[r2SCAN+rVV10] tungstenite (WS2) in P6_3/mmc, Au on the W site: r_min(Au–S), charge state q = +1 = 2.35 Å, distance of the Au atom from the lattice site, charge +1 = 0.49 Å, r_min(Au–S), charge state q = -1 = 2.37 Å, distance of the Au atom from the lattice site, charge -1 = 0.62 Å
[DD-RSH-CAM] molybdenite (MoS2) in P6_3/mmc, interstitial Au atom: r_min(Au–S), charge state q = +1 = 2.21 Å, r_min(Au–S), charge state q = 0 = 2.54 Å, r_min(Au–S), charge state q = -1 = 2.54 Å